K2CdNp3O12 (space group P-1) by r²SCAN+U → electrons per atom (filled shells, K 3p) 6.0, band centre from the valence band top (filled shells, K 3p) -12.47 eV, electrons per atom (filled shells, Cd 4d) 9.9, band centre from the valence band top (filled shells, Cd 4d) -6.53 eV, electrons per atom (filled shells, Np 6d) 1.7, band centre from the valence band top (filled shells, Np 6d) -3.38 eV
Cu4InP10 (space group R3m) by DFT (r2SCAN) → electrons per atom (filled shells, Cu 3d) 9.7, band centre from the Fermi level (filled shells, Cu 3d) -2.73 eV, electrons per atom (filled shells, In 5s) 1.3, band centre from the Fermi level (filled shells, In 5s) -4.72 eV, electrons per atom (filled shells, In 5p) 1.8, band centre from the Fermi level (filled shells, In 5p) -3.23 eV
Tl₃YBi₂Te₆ (space group C2/m, No. 12) by r²SCAN+rVV10 → electrons per atom (filled shells, Tl 6s) 1.9, band centre from the valence band top (filled shells, Tl 6s) -5.06 eV, electrons per atom (filled shells, Tl 6p) 1.1, electrons per atom (filled shells, Y 4d) 1.8, electrons per atom (filled shells, Bi 6s) 2.0, band centre from the valence band top (filled shells, Bi 6s) -10.99 eV
CaPd₂GaSi (space group P4/nmm, No. 129) by DFT (r2SCAN) → electrons per atom (filled shells, Si 3p) 3.1, band centre from the Fermi level (filled shells, Si 3p) -3.42 eV
CsK2CeF6 (space group R3) by r²SCAN+U → electrons per atom (filled shells, Cs 5p) 5.9, band centre from the valence band top (filled shells, Cs 5p) -9.02 eV, electrons per atom (filled shells, K 3p) 6.0, band centre from the valence band top (filled shells, K 3p) -13.97 eV, electrons per atom (filled shells, Ce 5d) 1.0, band centre from the valence band top (filled shells, Ce 5d) -5.73 eV
D019 Ti₃Ga (space group P6₃/mmc, No. 194) by DFT (r2SCAN) → electrons per atom (filled shells, Ti 3d) 2.9, band centre from the Fermi level (filled shells, Ti 3d) -1.16 eV, electrons per atom (filled shells, Ga 4s) 1.2, band centre from the Fermi level (filled shells, Ga 4s) -6.86 eV, electrons per atom (filled shells, Ga 4p) 2.7, band centre from the Fermi level (filled shells, Ga 4p) -2.47 eV
BaP₁₀ (space group Cmc2₁, No. 36) by DFT (r2SCAN) → electrons per atom (filled shells, Ba 5p) 6.0, band centre from the valence band top (filled shells, Ba 5p) -13.11 eV, electrons per atom (filled shells, P 3p) 3.4, band centre from the valence band top (filled shells, P 3p) -3.68 eV
Zn2SiO4 (space group Pnma) by DFT (r2SCAN) → electrons per atom (filled shells, Zn 3d) 10, band centre from the valence band top (filled shells, Zn 3d) -4.18 eV, electrons per atom (filled shells, Si 3p) 0.9, band centre from the valence band top (filled shells, Si 3p) -4.59 eV, electrons per atom (filled shells, O 2p) 5.3, band centre from the valence band top (filled shells, O 2p) -3.11 eV
HfCu₂P₂ (space group P3̄m1, No. 164) by DFT (r2SCAN) → electrons per atom (filled shells, Hf 5d) 3.1, band centre from the Fermi level (filled shells, Hf 5d) -4.14 eV, electrons per atom (filled shells, Cu 3d) 9.7, band centre from the Fermi level (filled shells, Cu 3d) -3.94 eV, electrons per atom (filled shells, P 3p) 4.1, band centre from the Fermi level (filled shells, P 3p) -4.64 eV
Li₂AgPuCl₈ (space group P1̄, No. 2) by r²SCAN+U → electrons per atom (filled shells, Ag 4d) 9.5, band centre from the valence band top (filled shells, Ag 4d) -3.16 eV, electrons per atom (filled shells, Pu 6d) 2.2, electrons per atom (filled shells, Pu 5f) 4.8, band centre from the valence band top (filled shells, Pu 5f) -2.27 eV, electrons per atom (filled shells, Cl 3p) 5.4
Sr2W3O10 (space group C2/m) by r²SCAN+U → electrons per atom (filled shells, W 5d) 3.2, band centre from the valence band top (filled shells, W 5d) -5.78 eV, electrons per atom (filled shells, O 2p) 5.0, band centre from the valence band top (filled shells, O 2p) -4.61 eV
RbGeNbS₅ (space group P1̄, No. 2) by r²SCAN+rVV10 → electrons per atom (filled shells, S 3p) 4.6, band centre from the valence band top (filled shells, S 3p) -1.95 eV
Cd2PaPuO8 (space group Cmmm) by DFT (r2SCAN) → electrons per atom (filled shells, Pu 6d) 1.6, band centre from the valence band top (filled shells, Pu 6d) -3.58 eV, electrons per atom (filled shells, Pu 5f) 4.7, band centre from the valence band top (filled shells, Pu 5f) -1.99 eV, electrons per atom (filled shells, O 2p) 4.6, band centre from the valence band top (filled shells, O 2p) -2.32 eV
NiIrSe₆ (space group P1̄, No. 2) by DFT (r2SCAN) → electrons per atom (filled shells, Ni 3d) 8.8, band centre from the valence band top (filled shells, Ni 3d) -1.51 eV, electrons per atom (filled shells, Ir 5d) 7.6, band centre from the valence band top (filled shells, Ir 5d) -3.21 eV, electrons per atom (filled shells, Se 4p) 4.2, band centre from the valence band top (filled shells, Se 4p) -3.64 eV
Mg₂NiO₄ (space group Imma, No. 74) by r²SCAN+U → electrons per atom (filled shells, Ni 3d) 7.9, band centre from the valence band top (filled shells, Ni 3d) -3.97 eV, electrons per atom (filled shells, O 2p) 5.2, band centre from the valence band top (filled shells, O 2p) -2.53 eV
CePdGe (space group Pnma, No. 62) by DFT (r2SCAN) → electrons per atom (filled shells, Ge 4s) 1.4, band centre from the Fermi level (filled shells, Ge 4s) -8.52 eV, electrons per atom (filled shells, Ge 4p) 2.9, band centre from the Fermi level (filled shells, Ge 4p) -2.48 eV
Mn₂CrTiTe₆ (space group R3, No. 146) by r²SCAN+rVV10 → electrons per atom (filled shells, Mn 3d) 5.4, band centre from the Fermi level (filled shells, Mn 3d) -3.62 eV, electrons per atom (filled shells, Cr 3d) 4.9, band centre from the Fermi level (filled shells, Cr 3d) -2.29 eV, electrons per atom (filled shells, Ti 3d) 2.8, band centre from the Fermi level (filled shells, Ti 3d) -2.05 eV
hexagonal BaH₂ by DFT (r2SCAN) → electrons per atom (filled shells, Ba 5p) 6.0, band centre from the valence band top (filled shells, Ba 5p) -12.36 eV, electrons per atom (filled shells, H 1s) 1.6, band centre from the valence band top (filled shells, H 1s) -1.70 eV
C₁₈H₁₀Cl₆N₄ (space group C2/c, No. 15) by r²SCAN+rVV10 → electrons per atom (filled shells, C 2p) 2.6, band centre from the valence band top (filled shells, C 2p) -5.46 eV, electrons per atom (filled shells, H 1s) 0.7, band centre from the valence band top (filled shells, H 1s) -6.28 eV, electrons per atom (filled shells, N 2p) 3.5, band centre from the valence band top (filled shells, N 2p) -3.64 eV
Sc₃CoAg₂ (space group Cmmm, No. 65) by DFT (r2SCAN) → electrons per atom (filled shells, Sc 3d) 1.9, band centre from the Fermi level (filled shells, Sc 3d) -1.71 eV, electrons per atom (filled shells, Co 3d) 7.8, band centre from the Fermi level (filled shells, Co 3d) -2.07 eV, electrons per atom (filled shells, Ag 4d) 9.7, band centre from the Fermi level (filled shells, Ag 4d) -5.41 eV
CuB₂S₄O₁₆ (space group P1̄, No. 2) by DFT (r2SCAN) → electrons per atom (filled shells, Cu 3d) 9.2, band centre from the valence band top (filled shells, Cu 3d) -1.68 eV, electrons per atom (filled shells, B 2p) 1.1, band centre from the valence band top (filled shells, B 2p) -8.36 eV, electrons per atom (filled shells, S 3p) 1.3, band centre from the valence band top (filled shells, S 3p) -7.10 eV
C₁₄H₁₆N₆NiO₄S₂ (space group P1̄, No. 2) by r²SCAN+rVV10 → electrons per atom (filled shells, Ni 3d) 8.2, band centre from the valence band top (filled shells, Ni 3d) -1.46 eV, electrons per atom (filled shells, C 2p) 2.5, band centre from the valence band top (filled shells, C 2p) -5.35 eV, electrons per atom (filled shells, O 2p) 4.9, band centre from the valence band top (filled shells, O 2p) -4.23 eV
Tl3YSn2Se6 (space group C2/m) by r²SCAN+rVV10 → electrons per atom (filled shells, Tl 6s) 1.9, band centre from the Fermi level (filled shells, Tl 6s) -5.01 eV, electrons per atom (filled shells, Tl 6p) 1.0, electrons per atom (filled shells, Y 4d) 1.7, electrons per atom (filled shells, Sn 5s) 1.6, band centre from the Fermi level (filled shells, Sn 5s) -6.45 eV
Y₃PdSn₃Ge₂ (space group P6̄2m, No. 189) by DFT (r2SCAN) → electrons per atom (filled shells, Sn 5p) 2.6, band centre from the Fermi level (filled shells, Sn 5p) -3.53 eV, electrons per atom (filled shells, Ge 4s) 1.4, band centre from the Fermi level (filled shells, Ge 4s) -8.73 eV, electrons per atom (filled shells, Ge 4p) 2.9, band centre from the Fermi level (filled shells, Ge 4p) -3.06 eV